Computed values

C₆H₂F₄O₂ (P2₁/c, No. 14), P = 1.5 GPa by r2SCAN+rVV10 → calculated smallest direct gap 3.262 eV